Calculated properties

| formula | space group | case | method | result |
|---|---|---|---|---|
| Ni2SnSb | #187 | - | r²SCAN | resistivity times mean free path, ρλ (in the basal plane) 8.051 10⁻¹⁶ Ω m²; resistivity times mean free path, ρλ (along c) 15.72 10⁻¹⁶ Ω m² |
| IrAu3 | #221 | lattice parameters set to IrPd3 values | PBEsol | mean Fermi velocity 4.434 10⁵ m/s; Drude plasma energy (mean over directions) 5.929 eV; resistivity times mean free path, ρλ (mean over directions) 8.320 10⁻¹⁶ Ω m² |